DFT results

Task: estimate the r2SCAN result for DB_Si (Si2O back-bond configuration) with added F near the HfO$_{2}$/Si(001) interface (0.5 Å into the Si from interface 1, the upper (001) face of Si against HfO2) (remark: one site in one model; the site was built around H, so may be tight; a lower structure may be missing; not checked against measurements).
Answer: binding energy (positive if bound) relative to interstitial F 7.9 Å into the Si (Fermi level at the VBM of Si) 3.05 eV, binding energy (positive if bound) relative to interstitial F 7.9 Å into the Si (Fermi level at mid-gap of Si) 3.43 eV and binding energy (positive if bound) relative to interstitial F 7.9 Å into the Si (Fermi level at the CBM of Si) 3.54 eV